{"compound": "LiFeC2O6", "space_group": "R32, No. 155", "system": "+0.75% uniaxial strain along [0001]", "method": "PET-OMat-S (machine-learned potential)", "elastic strain energy [meV/atom]": 0.210, "tension-positive uniaxial stress [GPa]": 0.866}